Simulation summary

Crystal, Symmetry, Case, Functional, Remark, E_surf [J/m^2]
TaNbIn, I4mm, "(1 0 0) surface plane, slab thickness = 8.7 Å", r2SCAN, -, 2.34
wurtzite MgS, P63mc, "(11-20) surface plane, slab thickness = 6.0 Å", PET-OMAD-S (machine-learned potential), -, 0.60
Ir2Pt, I4/mmm, "(1 0 0) surface plane, slab thickness = 9.6 Å", optB88-vdW, doubtful: it includes the strain energy of another functional's geometry, 2.81
V2MoPd, P4/mmm, "(1 1 0) surface plane, slab thickness = 4.3 Å", PET-OMAD-S (machine-learned potential), -, 2.16
Sr2AsCl, R-3m, "(11-20) surface plane, slab thickness = 4.5 Å", r2SCAN, -, 0.64
NaMn3O6, C2/m, "(0 1 0) surface plane, slab thickness = 12.6 Å", LDA+U, doubtful: it includes the strain energy of another functional's geometry, 0.96
Ga2NP, Cm, "(0 1 0) surface plane, slab thickness = 5.3 Å", PET-MAD-S 1.6 (machine-learned potential), -, 0.85
BaPdO3, P63mc, "(11-20) surface plane, slab thickness = 11.3 Å", r2SCAN+rVV10, -, 0.90
Au4Ag5, I4/mmm, "(1 0 0) surface plane, slab thickness = 8.6 Å", r2SCAN, -, 1.11
corundum-type In2O3, R-3c, "(0001) surface, 4.9 Å film", HSE06, -, 1.26
TaNiAl2, P4/mmm, "(1 1 0) surface plane, slab thickness = 4.0 Å", LDA, doubtful: it includes the strain energy of another functional's geometry, 2.11
LaIrGe2Si, I4mm, "(100) surface, 4.4 Å film", HSE06, doubtful: it includes the strain energy of another functional's geometry, 1.25
Cs2NbCl4I2, I4/mmm, "(1 0 0) surface plane, slab thickness = 15.4 Å", PET-OMat-S (machine-learned potential), -, 0.05
Ti5Ni3, P4/mmm, "(1 1 0) surface plane, slab thickness = 8.4 Å", SevenNet-0 (machine-learned potential), -, 1.61
Na2ThF6, P321, "(10-10) surface, 10.4 Å film", PBEsol, -, 0.25
Tl4InBr5, I4/m, "(1 0 0) surface plane, slab thickness = 20.7 Å", r2SCAN+rVV10, doubtful: it includes the strain energy of another functional's geometry, 0.19